First-principles data

r2SCAN meta-GGA predicts that the (01-18) face of KGd₂H₂S₂ (R-3m, rhombohedral) has a γ_surf of 0.58 J/m2.